Computed values

tetradymite-type Sb2SeTe2 in R-3m was studied in PET-OMat-S+D3(BJ) (machine-learned potential), where its enthalpy of formation equals -0.2 eV per atom.